Computed values

CoNiGa2 (Cmcm) by r2SCAN meta-GGA → Co 3d projected DOS at the Fermi level (states/eV per Co atom) 0.33, Ni 3d projected DOS at the Fermi level (states/eV per Ni atom) 0.22, Ga 4s projected DOS at the Fermi level (states/eV per Ga atom) 0.026, Ga 4p projected DOS at the Fermi level (states/eV per Ga atom) 0.14
PtAg2O4 (C2/m, monoclinic) by r2SCAN meta-GGA → Ag 4d projected DOS at the Fermi level (states/eV per Ag atom) 0.16, Pt 5d projected DOS at the Fermi level (states/eV per Pt atom) 0.22, O 2p projected DOS at the Fermi level (states/eV per O atom) 0.18
ordered TiGa0.5Al2.5 (Pbam, orthorhombic) by r2SCAN meta-GGA → Ti 3d projected DOS at the Fermi level (states/eV per Ti atom) 1.29, Ga 4s projected DOS at the Fermi level (states/eV per Ga atom) 0.064, Ga 4p projected DOS at the Fermi level (states/eV per Ga atom) 0.19, Al 3p projected DOS at the Fermi level (states/eV per Al atom) 0.17
Sc8As4S3 (C2/m, monoclinic) by r2SCAN meta-GGA → Sc 3d projected DOS at the Fermi level (states/eV per Sc atom) 0.75, As 4s projected DOS at the Fermi level (states/eV per As atom) 0.003, As 4p projected DOS at the Fermi level (states/eV per As atom) 0.070, S 3p projected DOS at the Fermi level (states/eV per S atom) 0.059